ordered CdSnP0.5Sb1.5 (space group C2) / PET-OMAD-S (machine-learned potential) / bulk modulus: 46 GPa
FeRu2B3 (space group R32) / HSE06 / bulk modulus: 333 GPa
MgCu4Bi (space group F-43m) / HSE06 / bulk modulus: 87 GPa
TaPt2Ni (space group Pmmn) / EAM (force field) / bulk modulus: 204 GPa
Fe3CoPtNi5 (space group Pm) / EAM (force field) / bulk modulus: 166 GPa
MgV2Cl6 (space group C2/m) / MACE-MPA-0+D3(BJ) (machine-learned potential) (remark: not the ground state) / bulk modulus: 26 GPa
BaCu2Al (space group P6_3/mmc) / PET-OMat-S (machine-learned potential) / bulk modulus: 46 GPa
Ba4TeI4 (space group C2/m) / PBEsol / bulk modulus: 15 GPa
Nb2WMo (space group Fm-3m) / SevenNet-0 (machine-learned potential) / bulk modulus: 236 GPa
Sr3ScCrO6 (space group R-3c) / rigid-ion Morse (force field) (remark: not the ground state) / bulk modulus: 99 GPa
ordered Mg0.8Zn0.2In (space group P-1) / PBEsol / bulk modulus: 46 GPa
La6GaSb2 (space group P-62m) / PBEsol / bulk modulus: 53 GPa